DFT results

- GaSi2Ti5 (space group I4/mcm), neutral vacancy on the Si sublattice, 32-site supercell, all Δμ = 0 relative to the elemental phases: HSE06 (remark: doubtful: it includes the strain energy of another functional's geometry) energy of formation 3.33 eV
- TiRhP (space group P-62m): GGA-PBEsol volume 13.5 Å^3/atom
- L12 Rh3Ta, Ru on the Ta site, 1 out of 8: optB88-vdW (remark: doubtful: it includes the strain energy of another functional's geometry) energy of substitution 3.20 eV
- β-Al2TiO5 (space group Cmcm), Cd substituting for Al, 1 in 12: r²SCAN a 3.607 Å, b lattice parameter 9.461 Å, lattice parameter c 9.848 Å, ⟨dNN⟩ (dopant site, 6-fold coordination) 2.177 Å, change in average atomic volume 3.468 %